DFT results

RhMn3Ag2 [Pm] | PET-OMat-S (machine-learned potential) (remark: doubtful) | K0: 93 GPa
Ge9Sn [I-4] | PET-OMAD-S (machine-learned potential) | K0: 60 GPa